Simulation summary

rock salt-structured ZrN(001)/Au(111) interface; r2SCAN+rVV10; work of separation 2.35 J/m^2; work of adhesion (limited to the metal's work of cohesion) 2.35 J/m^2; equilibrium contact angle 23 degrees; equilibrium interface separation d_eq 2.65 Å
MnPt(110) on Bi2In4S9(001); r2SCAN+rVV10 (remark: this method failed a lab check: work of separation); work of separation 1.61 J/m^2
NiSi2(111)/Si(111) interface (type B) with Pd substituted for Ni, areal density 1.95 × 10¹⁴ cm⁻²; DFT (r2SCAN) (remark: another sort of site lies lower; an idealized interface; this method failed its lab check); energy to transfer the dopant from the NiSi2 interior to the interface -0.32 eV; electron barrier change due to interface doping, Φ_Bn(doped) − Φ_Bn(clean) -0.04 eV
P21/c As2Se3(010) on F-43m GaSb(110); r2SCAN+rVV10; work of separation 0.36 J/m^2; shortest film–substrate distance 2.59 Å; interface dipole potential step ΔV 0.00 eV